Simulation summary

## Ga4As3Sb in I-42m, No. 121, neutral point defect Vac(Ga), periodic cell with 40 atoms
optB88-vdW results
computed energy of the lowest unoccupied state relative to the highest occupied state: 0.000 eV

## Al3AsSb2 in I-4m2, neutral As vacancy, 54-atom cell
DFT (LDA) results
computed energy of the lowest unoccupied state relative to the highest occupied state: 0.000 eV

## K2RuF2Cl4 in C2/m, No. 12, neutral point defect Vac(Ru), periodic cell with 36 atoms
hybrid DFT (HSE06) results
computed energy of the lowest unoccupied state relative to the highest occupied state: 0.040 eV
total spin magnetic moment of the cell: 6 μB
largest local spin magnetic moment μ_spin: 1.822 μB

## Ga8PAs4Sb3 in R3m, No. 160, neutral point defect Vac(Ga) (site 7 of 8), periodic cell with 48 atoms
DFT (PBEsol) results
computed energy of the lowest unoccupied state relative to the highest occupied state: 0.000 eV

## SrGaP in Pnma, No. 62, point defect Cl(P), site fraction 1/8
AM05 results
computed energy of the lowest unoccupied state relative to the highest occupied state: 0.000 eV

## Sn3PtS6Te2 in Cm, No. 8, point defect Al(Sn) (next to 4 S and 2 Te), site fraction 1/12
DFT (PBEsol) results
computed energy of the lowest unoccupied state relative to the highest occupied state: 0.000 eV

## BaWN3 in P1, No. 1, neutral point defect Vac(Ba) (site 1 of 2), periodic cell with 30 atoms
DSH results
computed energy of the lowest unoccupied state relative to the highest occupied state: 1.507 eV
largest local spin magnetic moment μ_spin: 0.255 μB

## titanium disulphide (TiS2) in I41/amd, No. 141, point defect Nb(Ti), site fraction 1/8
hybrid DFT (HSE06) results
computed energy of the lowest unoccupied state relative to the highest occupied state: 0.000 eV

## magnesium monoxide (MgO), point defect Pd(Mg), site fraction 1/27
optB86b-vdW+U results
computed energy of the lowest unoccupied state relative to the highest occupied state: 0.869 eV

## InGa4AlSb6 in Pm, No. 6, neutral point defect Vac(Ga) (site 3 of 4), periodic cell with 24 atoms
SCAN results
computed energy of the lowest unoccupied state relative to the highest occupied state: 0.000 eV

## InGa2AlSb4 in P-42m, No. 111
DFT (PBEsol) results
computed energy of the lowest unoccupied state relative to the highest occupied state: 0.095 eV

## Na2AuSn3 in P63/mmc, No. 194
HSEsol results
computed energy of the lowest unoccupied state relative to the highest occupied state: 0.000 eV

## pyrochlore calcium pyrotantalate, point defect Fe(Ca), site fraction 1/8
HSE12s results
computed energy of the lowest unoccupied state relative to the highest occupied state: 3.084 eV
total spin magnetic moment of the cell: 4 μB
largest local spin magnetic moment μ_spin: 3.708 μB

## AgCuCdSiS4 in I-4, No. 82, point defect Tl(Cd), site fraction 1/4
DFT (r2SCAN) results
computed energy of the lowest unoccupied state relative to the highest occupied state: 0.000 eV

## TlSe-type InGaTe2 in I4/mcm, No. 140, point defect Be(Ga), site fraction 1/8
hybrid DFT (HSE06) results
computed energy of the lowest unoccupied state relative to the highest occupied state: 0.000 eV

## SrCa2Pt in Pnma, No. 62, neutral point defect Vac(Sr), periodic cell with 32 atoms
hybrid DFT (HSE06) results
computed energy of the lowest unoccupied state relative to the highest occupied state: 0.000 eV